Simulation summary

Q: What does PBEsol give for PdCuIn4 (space group #97)?
A: The K_0 is 88 GPa.

Task: estimate the MACE-MPA-0 (machine-learned potential) result for TiNb5Fe4Pd2 (space group I4/mmm).
Answer: K_0 176 GPa

Q: What does LDA give for RuTe2 (space group Pa-3) (at 3 GPa)?
A: The K_0 is 154 GPa.

Q: What does PET-OMAD-S (machine-learned potential) give for InGa2NAs2 (space group #44)?
A: The K_0 is 81 GPa.

Task: estimate the PBEsol result for Rb2PbZnF6 (space group #225).
Answer: K_0 59 GPa

Q: What does PBEsol give for CdAl2O4 (space group Pnma)?
A: The K_0 is 208 GPa.

Task: estimate the PBEsol result for La2AuCu (space group #225).
Answer: K_0 68 GPa

Task: estimate the PBEsol result for Ga6N5As (space group P31m).
Answer: K_0 155 GPa

Q: What does MACE-MPA-0 (machine-learned potential) give for Cu2HgSnTe2Se2 (space group #42)?
A: The K_0 is 44 GPa.

Q: What does PET-OMat-S (machine-learned potential) give for AlNiCu2 (space group Pmm2)?
A: The K_0 is 148 GPa.

Q: What does PBEsol give for CsKIn2Cl6 (space group #146)?
A: The K_0 is 19 GPa.

Task: estimate the PBEsol result for Hf3NbAl2 (space group #164).
Answer: K_0 129 GPa

Q: What does PET-OMAD-S (machine-learned potential) give for Rh5Zn (space group #65)?
A: The K_0 is 238 GPa.

Q: What does PBEsol give for In3Al2NSb4 (space group R3m)?
A: The K_0 is 51 GPa.

Task: estimate the PBEsol result for LaBi2 (space group #62).
Answer: K_0 55 GPa

Task: estimate the PET-OMAD-S (machine-learned potential) result for TiHf2B6 (space group #191).
Answer: K_0 231 GPa